Ho3FeAl3Si2 (space group P-62m) was studied in DFT-PBE, where its ΔE_f equals -0.6 eV atom⁻¹.
Li8Al3Si5 (space group P-43m) was studied in DFT-PBE, where its ΔE_f equals 0.0 eV atom⁻¹.
niobium(II) oxide (space group Pm-3m) was studied in DFT-PBEsol, where its net magnetic moment μ equals 0.0 μ_B/atom.
Ba2MoO4 (space group Immm) was studied in r²SCAN+U, where its largest atomic magnetic moment equals 1.08 μ_B, its net magnetization equals 0.00 T and its absolute spin polarisation at the Fermi level equals 0.0 %.
Ba2GdBiO6 (space group Fm-3m) was studied in DFT-r2SCAN, where its mass density equals 7.52 g/cc, its energy relative to competing phases equals 11 meV/atom and its cohesive energy equals 5.36 eV atom⁻¹.
BiSnBr2 (space group P2_1/m) was studied in r²SCAN+rVV10, where its mass density equals 6.00 g/cc, its energy relative to competing phases equals 44 meV/atom and its cohesive energy equals 2.82 eV atom⁻¹.
silver aluminum ditelluride (space group Pna2_1) was studied in DFT-r2SCAN, where its ΔE_f equals -0.4 eV atom⁻¹.
CoRh5As3 (space group Amm2) was studied in the learned potential PET-OMATPES, at its own relaxed structure and not DFT's, where its equilibrium volume predicted by a machine-learned interatomic potential equals 14.21 Å³ per atom, its formation energy ΔE_f with structures relaxed and evaluated by a machine-learned interatomic potential equals -0.355 eV atom⁻¹ and its ΔE_MLIP vs. competing phases (all phases MLIP-relaxed) equals 121 meV/atom.
CaFeF5 (space group C2/c) was studied in DFT-r2SCAN, where its largest atomic magnetic moment equals 3.98 μ_B, its net magnetization equals 0.00 T and its energy change from FM to the most stable non-FM ordering equals -51.7 meV per magnetic atom.
KAg4F4 (space group Cmmm) was studied in DFT-PBE, where its V/N equals 17 Å³ per atom.
Within r²SCAN+rVV10, Tl2AgFeF6 (space group Fm-3m) is found to have a theoretical bandgap of 1.3 eV.
caesium silver bismuth chloride (space group P-3m1) was studied in r²SCAN+rVV10, where its ΔE_f equals -1.6 eV atom⁻¹.
Within DFT-PBE, LiMnSnS4 (space group Imma) is found to have a net magnetic moment μ of 0.3 μ_B/atom.
Li4CuAl3O8 (space group R-3m) was studied in DFT-r2SCAN, where its ΔE_f equals -2.5 eV atom⁻¹.
Within DFT-r2SCAN, Cs2CaO2 (space group Ibam) is found to have a ΔE_f of -1.9 eV atom⁻¹.
Hg4SeF2 (space group Fmm2) was studied in r²SCAN+D4, where its V/N equals 22 Å³ per atom.